Calculated properties

crystal	symmetry	theory	result
HgSbP	P3m1, #156	LDA	density of states within about 0.2 eV of the Fermi level 0.297 states/eV per atom; mean Fermi velocity 9.712 10⁵ m/s
CsGaBr3	C2/m	DD-r2SCANH	calculated band gap 5.7 eV
Li2SnF6	P-31m	DD-RSH-CAM	calculated band gap 12.4 eV
ScNbS4	P2/c, #13	AM05	calculated band gap 0.3 eV